First-principles data

CrB-type SrGe (#63)
functional: derived from the RPA on formation and cohesion (on PBEsol's orbitals)
RPA formation energy of the compound per Sr atom: -1.32 eV